With PBE0-D3(BJ)/SMD//B3LYP-D4, we obtain for HF-mediated In–N bond scission in the InN model cluster In(OH)2(H2O)-NHIn(OH)2(H2O) in water (3 additional explicit water molecules, 1 M etchant, pathway in which the metal first binds the incoming group) (remark: this method missed its lab check; the metal has fewer neighbors than in many solids, so may react far more easily than its film; the metal may hold too few waters; ωB97M-V's barriers on metals are below measured ones; forms with a further bridge, which can be much lower, were left out) a Gibbs energy barrier at 25 °C (largest rise from the reactants or any minimum reached first) of 52.7 kJ/mol and a log10 of the Eyring rate per bond in s⁻¹ (25 °C, 1 mol/L of etchant) of 3.6. Calculations on titanium disilicide in P6_222 (C40 structure, uniaxial tension along [10-10], all other stress components relaxed) with DFT (r2SCAN) yield a true tensile stress (at 15% tensile strain) of 21.9 GPa. Calculations on inward diffusion of H at the TiN(100) surface (1.4 H/nm², most stable site at depth ≤ 2.15 Å → most stable site at 2.15–4.3 Å depth) with r2SCAN+rVV10 on rescaled rev-vdW-DF2 geometries (remark: not checked against measurements) yield an overall barrier (without zero-point energy) of 1.04 eV. Calculations on the Ni_i defect in alpha-aluminium oxide in R-3c (charge +2, spin 1, about S6 symmetry, nucleus: O with 4 Al at 1.90 to 2.08 Å and 1 Ni at 1.97 Å, 1.97 Å from the atom with the most spin, mean of 6 alike) with r2SCAN on HSE06 geometries yield a quadrupole coupling eQVzz/h of ¹⁷O of 2.12 MHz and a net spin on the atom (in its Voronoi cell) of 0.070 electrons. With ωB97X-D3(BJ), we obtain for the product complex of the gas-phase ligand exchange Ti(CH3)2Cp2 + BH3 → TiH(CH3)Cp2 + BH2CH3 (S = 0) an entropy at 298 K and 1 bar relative to the separated reactants of -164.7 J/(mol K), a Ti-B distance (additional bond between the two reactants) of 2.40 Å, a Ti-B Mayer bond order (additional bond between the two reactants) of 0.48, a Ti-H distance (additional bond between the two reactants) of 1.87 Å, a Ti-H Mayer bond order (additional bond between the two reactants) of 0.35 and a total Hirshfeld charge on the first reactant's atoms of 0.21 e. With r2SCAN+rVV10, we obtain for a loss peak (mostly the N-H stretch of weakly hydrogen-bonded NH bonded to two Si) in the infrared difference spectrum (after less before, reacting groups only, field normal to the surface, 20 cm-1 line width) of the step N-H* + SiCl4 → N-SiCl3* + HCl on β-Si3N4(0001) with 6.0 NH2 and 6.0 NH per nm² (1.5 nm² cell) (remark: such values missed their lab check in r2SCAN+rVV10; the product may have lower forms) a harmonic wavenumber of 3395 cm-1. With hybrid DFT (HSE06), we obtain for the C_O-La_Hf associate in baddeleyite-type hafnium dioxide (charge-state-specific ground-state geometry) (remark: it may have changed its form; not checked against measurements) a change in formation energy at -2% biaxial strain in the (001) plane (charge -1, Fermi level at the valence band top) of 524 meV. Calculations on the recoil ejection of SiBr from the surface of Si(100)-(2×1), with one H on each dimer atom, then modified (H replaced by Br: 5.1 per nm²) (kick along the outward normal to the group SiBr as a whole, which has 3 Si-Si bonds to the surface and whose Si lies 2.08 Å below the highest atom, 1.18 nm² cell at 0 K) with r2SCAN molecular dynamics (remark: not checked against measurements) yield an outward kinetic energy left to the SiBr once it has escaped (estimated after a recoil of 17.54 eV) of 7.60 eV and an outward kinetic energy left to the SiBr once it has escaped (estimated after a recoil of 21.84 eV) of 13.34 eV.